Calculated properties

At the HSE06 hybrid DFT level, a Si–Hf defect pair (SiN–HfSi) in β-silicon nitride (charge -2, spin 1/2, on the N site with 3 Si at a mean 1.74 Å, about C1 symmetry, nucleus: Si with 1 N at 2.21 Å and 2 Si at 2.39 to 2.46 Å, part of the defect and with the most spin) shows a site spin magnetisation (Voronoi-cell integration) of 0.312 electrons, an atomic s spin population ρ_s (PAW sphere) of 0.003 electrons, a p contribution to the site's PAW-sphere spin magnetisation of 0.146 electrons and a d contribution to the site's PAW-sphere spin magnetisation of 0.001 electrons. According to RPBE ΔSCF on r2SCAN+rVV10 geometries, a C atom (in C9H15Pt; bonded to H, 2 C and Pt; one of 3 alike) of the adsorbed product of the step Pt(MeCp)Me3 → C9H15Pt* + H* (Pt(MeCp)Me3 dissociates at a C-H bond of the ring's methyl) on Pt(111) slab with a p(2×2) array of O adatoms in threefold fcc positions (¼ monolayer) (at a coverage of 0.94/nm²) (remark: not checked against measurements; the program warned about the relaxation's electronic state; the product may have lower forms) has a core-level C 1s binding-energy shift (relative to C bonded to H, 2 C and Pt in gaseous Pt(MeCp)Me3, C-C 1.43 Å, C-Pt 2.33 Å, after adding the adsorbate-free surface's work function) of -0.09 eV. At the r2SCAN meta-GGA level, an H atom (of a hydroxyl; nearest O at 0.973 and 2.25 Å; its O has Ga at 2.09 Å (which has 4 O), In at 2.40 Å (6 O), In at 2.40 Å (6 O)) at interstitial H (charge -1; as a hydroxyl; nearest metals Ga at 2.6 Å, In at 2.6 Å, In at 2.6 Å, Ga at 3.1 Å and In at 3.2 Å) in a-InGaO (In:Ga = 1:1) (remark: such values missed their lab check, which had only other elements; a learned potential made the glass; it may ionize in a larger cell; metals trap two of the electrons, and in HSE06 such forms are almost never as stable as charge +1; includes a lasting rearrangement of the glass) shows a ²H NMR quadrupolar coupling parameter C_Q of 0.280 MHz and a η (EFG) of 0.03. At the rev-vdW-DF2 level, Si2H6(ads) → 2 SiH3(ads) on Mo(321) with 10.8 preadsorbed F atoms per nm² (A = 1.11 nm²) (remark: the layer rearranges into a higher form than its reference, and a lower one may exist; the barrier may be too low, as DFT didn't follow the whole path) shows a Si–Si distance at the transition state (breaking bond) of 3.10 Å, a magnitude of the TS imaginary frequency with the slab atoms held fixed of 81 cm^-1, a net charge on the adsorbate at the saddle point (Bader partitioning) of -0.41 e and a change in forward activation energy on including zero-point energy of -0.01 eV. At the r2SCAN meta-GGA level, diffusion of the Si vacancy along the coincidence interface of Si-terminated NiSi2(111) with N-terminated TiN(111) (matched at 7:12 surface cells, rotated by 10.9°, TiN strained by -2.8% and -2.8%) (remark: this method missed its lab check; an idealized interface) shows a defect segregation energy, E_seg, from the NiSi2 bulk to the boundary (negative for attraction) of 0.02 eV. According to harmonic transition-state theory on RPBE//rev-vdW-DF2, *Hf(NH)F → *HfNF + *H on the Hf/N-terminated HfN(100) facet (remark: the barrier may be too low, as DFT didn't follow the whole path) has a log₁₀ of the forward rate constant k_f (s⁻¹) at 200 °C of 1.1, a log₁₀ of the forward rate constant k_f (s⁻¹) at 300 °C of 3.1, a log₁₀ of the forward rate constant k_f (s⁻¹) at 400 °C of 4.6 and a lg(k_rev/s⁻¹) at 300 °C, site-normalised, unit coverages of 4.9. According to r2SCAN+rVV10, EtOH adsorbed on α-quartz SiO2(0001) with 9.7 F per nm² (coverage 0.70 per nm², intact) has a min. d(O–Si), adsorbate O to surface Si of 2.07 Å, a shortest hydrogen bond donated by the adsorbate's O-H group, H···F distance of 2.02 Å, a largest-magnitude change in C-O bond length on adsorption (signed) of 0.028 Å and a largest-magnitude change in C-H bond length on adsorption (signed) of -0.010 Å. At the HSE06 on r2SCAN geometries level, an O atom (bonded to 1 Ga and 3 Zn; to 1 Ga and 2 Zn without the defect; 2.70 Å from the defect) at interstitial H (charge -1; as H on metal; nearest metals Zn at 1.6 Å, Zn at 1.8 Å, Ga at 2.9 Å, Zn at 3.2 Å and Zn at 3.3 Å) in a-GaZnO (Ga:Zn = 1:1) (remark: such values missed their lab check; a learned potential made the glass; usually not the lowest form at this charge) shows a ¹⁷O C_Q of 2.95 MHz.